[HSE06] tetragonal HoBi2O4Cl in P4/mmm: calculated band gap = 2.43 eV
[PBEsol] rhombohedral Y6NbO12 in R-3: E_f = -3.46 eV per atom
[PET-OMat-S (machine-learned potential)] tetragonal IrPt in I41/amd: average volume per atom = 15.0 Å^3/atom
[MACE-MPA-0 (machine-learned potential)] orthorhombic InZrSc5Sn in Amm2 (remark: without LO-TO splitting): highest phonon wavenumber at q = 0 (without LO–TO splitting) = 226 cm-1
[PBEsol] cubic Sr2UCdO6 in Fm-3m: average volume per atom = 15.3 Å^3/atom
[rVV10] monoclinic C8H2I4O4 in C2/m, P = 4.5 GPa: direction-averaged hole mass mh (harmonic mean) = 0.669 m₀
[PBEsol] tetragonal ScPt5In2 in I4/mmm: E_f = -0.71 eV per atom
[r2SCAN] tetragonal Cs2MnF4 in I4/mmm (remark: not the ground state): me* = 0.44 m₀